- cubic scandium oxide [No. 206], complex of Al at the Sc position and an O vacancy, charge +1, C1 symmetry: RPBE at r2SCAN's lattice defect bond length d_Al-O (shortest) 1.854 angstrom